## zinc-blende-type AlN alloyed with B at a cation fraction of 8.33%, fully relaxed Al$_{44}$B$_{4}$N$_{48}$ supercell, one special quasi-random structure
r²SCAN+rVV10 results
remark: not checked against measurements
total energy difference with respect to the wurtzite phase: 55.1 meV per formula unit

## alpha-aluminum(III) oxide (space group R-3c), Ta incorporated on the Al sublattice
r²SCAN results
remark: the spin is unsure
unpaired electron count at charge +2: 0.0
unpaired electron count at charge +1: 1
unpaired electron count at charge 0: 2
unpaired electron count at charge -1: 3
unpaired electron count at charge -2: 2
Ta local moment for q = +1 (PAW sphere): 0.73 Bohr magnetons

## Ru (elemental ruthenium) (space group Fm-3m), Zn on Ru's site at the intrinsic stacking fault on (111)
r²SCAN (VASP) results
remark: this method missed its lab check; the reference site may not be converged
change in fault energy per 1% of sites, estimated for a dilute random solid solution: 17.2 mJ/m²

## conversion of H$_{2}$O and GeHF(GeH$_{3}$)$_{2}$ to H$_{2}$ and GeF(OH)(GeH$_{3}$)$_{2}$ in an aqueous medium, solutes in molecular (undissociated) form, 1 M in pure water, implicit solvation only
DLPNO-CCSD(T)/CBS//B3LYP-D4 plus ωB97M-V/SMD solvation results
remark: checked against only a few measurements
Gibbs free energy of reaction at 25 °C: -15.3 kJ mol⁻¹

## bare Cu(111), reaction RuO4 → RuO4* (between the inhibitors) at a full inhibitor layer of butanoic acid (bound by nPrCOOH → C4H7O2* + ½ H2; 6.1 per nm²), less one molecule per cell,, 1.48 nm² cell, gas at 10 Pa
transition-state theory on r²SCAN+rVV10 results
remark: not checked against measurements; from a constrained structure, not a true saddle; the adsorbed precursor is ionized, so this holds only at about one per cell; the inhibitors move aside, over an unknown barrier; the top may be a constrained point on the way into the layer; with estimated vibrations
log10(net TOF / s⁻¹) at 150 °C, without competing reactions: 4.3
log10(net TOF / s⁻¹) at 250 °C, without competing reactions: 4.3
log10(net TOF / s⁻¹) at 350 °C, without competing reactions: 4.2

## OH/H-terminated Si(100)-(2×1) (one of each per dimer, all OH on the same side of the dimer row), C atom (in a molecule with no bond to the surface; bonded to 3 H and C) of intact adsorbed EtOH, adsorbed at an areal density of 0.85/nm²
r²SCAN ΔSCF on r²SCAN+rVV10 geometries results
remark: not checked against measurements
core-level C 1s binding-energy shift (relative to C bonded to 3 H and C in gaseous EtOH): -1.23 eV
initial-state part of the C 1s shift (relative to C bonded to 3 H and C in gaseous EtOH): 0.10 eV
final-state (screening) part of the C 1s shift (relative to C bonded to 3 H and C in gaseous EtOH): -1.33 eV

## gaseous NbF2Cl, name: chlorodifluoroniobium
ωB97X-D3(BJ) results
E$_{ZPE}$: 0.134 eV

## glassy InGaZnO$_{4}$, Zn atom (bonded to 4 O and 1 H; to 4 O without the defect; 1.82 Å from the defect) at interstitial H (charge -1; as H on metal; nearest metals Ga at 1.6 Å, Zn at 1.8 Å, Zn at 2.9 Å, Ga at 3.1 Å and Zn at 3.5 Å)
r²SCAN results
remark: not checked against measurements; a learned potential made the glass; usually not the lowest form at this charge; includes a lasting rearrangement of the glass; without the cell's charged background, about 0.2 eV higher per unit of positive charge; with the core hole its sign may differ
Zn 1s XPS binding energy shift (initial-state approximation) referenced to the mean of all Zn sites in the defect-free film: 0.60 eV
Zn 1s binding energy shift in the initial-state approximation, relative to the same atom without the defect: 0.50 eV

## TiBr$_{4}$ + SiH$_{3}$N(CH$_{3}$)$_{2}$ → Ti(N(CH$_{3}$)$_{2}$)Br$_{3}$ + SiH$_{3}$Br (ligand exchange, gas phase)
ωB97X-D3(BJ) results
new Ti–N bond length in the first product: 1.81 Å
Mayer bond order of the first product's new titanium–nitrogen bond: 1.26
Hirshfeld stockholder charge on the first product's titanium atom: 0.36 e
newly formed Si–Br bond distance in product 2: 2.21 Å
Mayer bond order (MBO) of the newly formed Si–Br bond in the second product: 1.13
q(Si) (Hirshfeld, second product): 0.31 e

## amorphous SiO$_{2}$ with 4.1×10¹⁴ OH/cm², methoxo(methyl)bis(methylcyclopentadienyl)hafnium adsorbed on a full inhibitor layer of butylphosphonic acid (bound by BuPO3H2 + OH* → PC4H10O3* + H2O; 3.4 per nm²), in-plane cell area 1.45 nm²
ωB97M-V//r²SCAN+rVV10 results
remark: not checked against measurements; one patch of a glass that a learned potential made; the slab has a lower form
energy change on adsorption of the intact molecule (negative if bound): -1.16 eV

## one Fe atom on a free-standing 1H-MoS$_{2}$ sheet with an O impurity on one S site of the upper surface, at the top of the penetration barrier
r²SCAN+rVV10 results
z − z$_{mid}$, with z$_{mid}$ the mid-plane of the sheet: -0.02 Å
Q$_{B}$(Fe): 0.64 e
Hirshfeld spin moment of Fe: 1.78 Bohr magnetons
total magnetic moment: 2 Bohr magnetons
nearest-neighbour Fe–O distance: 2.10 Å
nearest-neighbour Fe–Mo distance: 2.21 Å

## H–In pair (neutral atoms, isolated), pair energy minus the sum of the isolated-atom energies, lowest state found
scalar-relativistic ωB97M-V results
remark: not checked against measurements
interaction potential at an internuclear distance of 0.6 Å: 64.54 eV
interaction potential at an internuclear distance of 0.7 Å: 38.82 eV
interaction potential at an internuclear distance of 0.8 Å: 23.85 eV
interaction potential at an internuclear distance of 0.9 Å: 14.51 eV
interaction potential at an internuclear distance of 1 Å: 8.404 eV
interaction potential at an internuclear distance of 1.1 Å: 4.348 eV

## face-centred cubic Ir(111) contact with a 7-atomic-layer rocksalt-structure TaN(111) interlayer, N-terminated, bottom layer first, near-coincidence cell with 4, 3 and 4 surface unit cells, strain no more than 0.7%, twist angles between neighbouring crystals' close-packed directions θ$_{1}$ = 30°, θ$_{2}$ = 30°, leads mutually twinned
r²SCAN results
remark: an idealized interface; a lower structure may exist
interlayer spacing between the lower Ir and the TaN: 2.12 Å
minimum Ir-N distance at the interface between the lower Ir and the TaN: 2.17 Å
minimum Ir-Ta distance at the interface between the lower Ir and the TaN: 2.42 Å

## near-interfacial V_In defect with one H atom added, a-Al$_{2}$O$_{3}$ on a-In$_{3}$GaZn$_{2}$O$_{8}$, 2.3 angstroms inside the In$_{3}$GaZn$_{2}$O$_{8}$ (amorphous) from interface 1
HSE06 results
remark: one site in one model
total spin moment in charge state 0: 0.00 Bohr magnetons
d(H–O), shortest bond of the H atom, q = 0: 0.987 Å
IAO charge of the H atom, charge state 0: 0.37 e

## substitutional F at the O site in a-InGaZnO with In:Ga:Zn = 2:1:3, in place of an O atom that was bonded to Zn at 1.98 and 2.02 Å and In at 2.07 and 2.23 Å, Fermi level at the bottom of the conduction band, with 1/2 F$_{2}$ and 1/2 O$_{2}$ as references
DD-PBE0 results
remark: a learned potential made the glass; not checked against measurements; one site in one model
energy of formation for charge state +1: -0.43 eV

## polar orthorhombic ZrO$_{2}$ (space group 29) with cation-site Sb at 18.8% and compensating O vacancies on 4.69% of the O sublattice, fully relaxed Zr$_{26}$Sb$_{6}$O$_{61}$ supercell, one special quasi-random structure
HSE06 results
remark: not checked against measurements; uncertain, as one strain is very soft
bulk modulus K (VRH): 117 GPa
Hill shear modulus, G$_{H}$: 67 GPa

## gas-phase dissociative ionization e⁻ + RhCp(CO)(N2) → RhCp(N2) + CO⁺ + 2 e⁻
ωB97M-V//ωB97X-D3(BJ) results
remark: not checked against measurements; a ground state's spin is unsure
thermochemical reaction threshold ΔE(0 K): 16.21 eV

## amorphous In-Ga-Zn oxide (In:Ga:Zn = 1:1:4), O atom (bonded to 4 Zn; 3.03 Å from the defect) at interstitial H (charge -1; as H on metal; nearest metals Zn at 1.7 Å, Zn at 1.7 Å, In at 2.8 Å, Ga at 3.0 Å and Zn at 3.4 Å)
HSE06 on r²SCAN geometries results
remark: such values missed their lab check; a learned potential made the glass; usually not the lowest form at this charge
nuclear quadrupole coupling constant C_Q of ¹⁷O: 3.78 MHz

## gas-phase reaction Ir(Me-amd)(CO)2 → Ir(CO)2 + Me-amd, Me-amd: N,N'-dimethylacetamidinate
ωB97M-V//PBE0-D3(BJ) results
remark: not checked against measurements; unsure, as CCSD(T) disagrees; spin-orbit coupling is treated only roughly
Δ$_{r}$H(298 K): 396.9 kJ mol⁻¹

## ZnS (zinc monosulfide) (space group F-43m), intrinsic stacking fault on (111), 3% out-of-plane compression, with work against the resulting constant stress counted in the energy
HSE06 on r²SCAN geometries results
electron potential-energy step across the fault, towards the cation face: 0.038 eV

## gaseous AlF2I
ωB97X-D3(BJ) results
μ$_{tot}$: 1.06 D

## substitutional P at the Al site 2.1 Å below the Al/Ru-terminated RuAl(110) surface
rev-vdW-DF2 results
z(P) − z(top atoms of clean surface): -2.19 Å
P displacement from the ideal lattice site: 0.07 Å
closest phosphorus–ruthenium contact distance: 2.43 Å
Bader effective charge of P: -0.11 e
maximum relaxation distance of any host atom: 0.20 Å

## TaSi$_{2}$ (tantalum disilicide) (space group P6$_{2}$22), W interstitial defect
r²SCAN results
remark: not checked against measurements
dissolution energy of W, referenced to bulk W: 5.73 eV

## anatase-phase TiO$_{2}$, (112) film coherently strained by -3% in plane, C2/c, crystal frame of undistorted anatase with a ≤ b
PBEsol on r²SCAN+rVV10 geometries results
remark: not checked against measurements
average titanium Born charge along a: 6.57 e
mean Born charge of titanium in the b direction: 6.57 e
site-averaged BEC of Ti along c: 5.70 e
average oxygen Born charge along a: -3.28 e
mean Born charge of oxygen in the b direction: -3.28 e
site-averaged BEC of O along c: -2.85 e

## gas-phase reaction Sn(CH2SiMe3)Cl3 → SnCl3 + CH2SiMe3
a collision-limit estimate on ωB97M-V//PBE0-D3(BJ) results
remark: not checked against measurements
upper-bound log10 k(p→∞) at 200 °C, with k in s⁻¹: -12.3
upper-bound log10 k(p→∞) at 300 °C, with k in s⁻¹: -6.5
upper-bound log10 k(p→∞) at 400 °C, with k in s⁻¹: -2.5

## Sn$_{3}$NiSr (space group I4mm), cell and coordinates from the r²SCAN meta-GGA
PBEsol results
specific Sharvin conductance, (001) plane: 0.324 ×10¹⁵ S/m²
specific Sharvin conductance, (100) plane: 0.412 ×10¹⁵ S/m²
specific Sharvin conductance, (110) plane: 0.407 ×10¹⁵ S/m²
specific Sharvin conductance, (101) plane: 0.409 ×10¹⁵ S/m²
specific Sharvin conductance, (111) plane: 0.407 ×10¹⁵ S/m²

## elementary step CH$_{3}$OH* → CH$_{3}$* + OH* on Mo(110) at an F precoverage of 7.1 nm⁻², slab cell with a surface area of 1.12 nm²
optB88-vdW//rev-vdW-DF2 results
remark: the same calculation in rev-vdW-DF2 missed its lab check on clean surfaces' barriers; the layer rearranges into a higher form than its reference, and a lower one may exist; the barrier may be too high, as the path starts above the reactants' lowest state
E$_{a}$,rev (from separately adsorbed products): 2.43 eV

## the reaction Ru(Me-amd)2(CO)2(g) + SiCl4(g) → RuSi(s) + 2 CH3NCCH2(g) + 1/4 C2H4(g) + 3/2 HCN(g) + 2 CO(g) + 4 HCl(g) + 1/2 NH3(g), Me-amd: N,N'-dimethylacetamidinate
CCSD(T) with measured sublimation enthalpies and rev-vdW-DF2's formation energy of the solid results
enthalpy change of the reaction at 298 K: 7.95 eV

## hydroxylated MgO(111), with 13.1 bridging OH per nm², band of the symmetric Mo-O stretch of O bonded to Mo (one mode per cell) at the reacting site after the step O-H* + MoO2Cl2 → O-MoO2Cl* + HCl, 0.9 nm² cell
r²SCAN+rVV10 results
remark: such values missed their lab check in r2SCAN+rVV10; the product may have lower forms
harmonic wavenumber: 979 1/cm
ω$_{harm}$ (D in place of H): 978 1/cm

## F-doped amorphous In-Ga-O (one F_O, In:Ga = 3:1), in place of an O atom that was bonded to Ga at 1.84 and 1.98 Å and In at 2.24 and 2.43 Å, Fermi level at the bottom of the conduction band, with 1/2 F$_{2}$ and 1/2 O$_{2}$ as references
DD-PBE0 results
remark: a learned potential made the glass; not checked against measurements; one site in one model
energy of formation for charge state +1: -0.67 eV
energy of formation for charge state -1: 1.47 eV

## freestanding (110)-oriented nonpolar Pbcn Hf$_{0.5}$Zr$_{0.5}$O$_{2}$ thin film with a thickness of 2 cation layers, indices defined for lattice constants 5.0, 5.7, 5.2 Å, hafnium and zirconium occupying alternate planes, nothing adsorbed
r²SCAN+rVV10 results
remark: not checked against measurements; the film left that phase as it relaxed, and what it became depends on the search; the k-mesh can miss a band edge
average ionization potential of the two surfaces: 6.62 eV
electron affinity E$_{vac}$ − E$_{C}$ (avg. of both sides): 2.01 eV
calculated energy band gap (counting any surface states): 4.60 eV

## reaction of adsorbed Si$_{2}$H$_{6}$ with adsorbed F to form adsorbed SiH$_{3}$SiH$_{2}$ and adsorbed HF on the Si-terminated (111) surface of TiSi$_{2}$ in the C54 structure
RPBE//rev-vdW-DF2 results
activation barrier with respect to the separately adsorbed reactants: 1.70 eV